{"compound": "HfZrO₄", "space_group": "P-4m2, tetragonal", "system": "-2.25% biaxial strain parallel to (001), zero out-of-plane strain", "method": "DFT (PBE)", "remark": "without LO-TO splitting", "ω_max(Γ) [cm⁻¹]": 689}